DFT results

HSE06 on r2SCAN geometries predicts that an O atom (of a hydroxyl; neighbours Ga at 1.88 Å (which has 4 O), Zn at 2.10 Å (5 O), Zn at 2.23 Å (5 O); H at 0.973 Å; 0.97 Å from the defect) at interstitial H (charge +1; as a hydroxyl; nearest metals Ga at 2.4 Å, Zn at 2.5 Å, Zn at 2.7 Å, Zn at 2.8 Å and Ga at 2.9 Å) in amorphous InGaZnO4 (remark: such values missed their lab check; a learned potential made the glass; includes a lasting rearrangement of the glass) has a ¹⁷O NMR quadrupolar coupling parameter C_Q of -6.13 MHz and an EFG tensor asymmetry of 0.85.
DFT-r2SCAN predicts that an O atom (bonded to 2 In and 1 Ga at 1.81 to 2.21 Å) in amorphous In-Ga-O with In:Ga = 1:1 (pristine, quenched model 2) (remark: such values missed their lab check; a learned potential made the glass) has a ¹⁷O NMR quadrupolar coupling parameter C_Q of 4.26 MHz and an EFG tensor asymmetry of 0.40.
DFT-r2SCAN predicts that an O atom (bonded to 1 In and 2 Ga; 3.26 Å from the defect) at interstitial H (charge -1; as H on metal; nearest metals In at 1.7 Å, In at 3.1 Å, In at 3.2 Å, Ga at 3.4 Å and Ga at 3.5 Å) in amorphous In-Ga-Zn oxide (In:Ga:Zn = 2:2:1) (remark: such values missed their lab check; a learned potential made the glass; usually not the lowest form at this charge; includes a lasting rearrangement of the glass) has a ¹⁷O NMR quadrupolar coupling parameter C_Q of 5.69 MHz and an EFG tensor asymmetry of 0.59.
LAK on r2SCAN geometries predicts that an O atom (bonded to 2 In and 1 Ga; 3.30 Å from the defect) at an O vacancy (charge +2; the missing O was bonded to 2 In and 1 Ga; nearest metals In at 2.5 Å, In at 2.6 Å, Ga at 2.9 Å, Ga at 3.1 Å and In at 3.5 Å) in amorphous In-Ga oxide (In:Ga = 3:1) (remark: such values missed their lab check; a learned potential made the glass) has a ¹⁷O NMR quadrupolar coupling parameter C_Q of 3.14 MHz.
HSE06 on r2SCAN geometries predicts that an O atom (bonded to 2 Ga and 1 Zn; 3.86 Å from the defect) at an O vacancy holding one H (charge -1; as H on metal; the missing O was bonded to 1 In and 2 Ga; nearest metals Ga at 1.5 Å, Ga at 1.7 Å, In at 2.7 Å, Zn at 3.1 Å and In at 3.5 Å) in amorphous mixed oxide of indium, gallium and zinc in the atomic proportions 1:3:2 (remark: such values missed their lab check; a learned potential made the glass; metals trap two of the electrons, and in HSE06 such forms are almost never as stable as charge +1) has a ¹⁷O NMR quadrupolar coupling parameter C_Q of 5.32 MHz.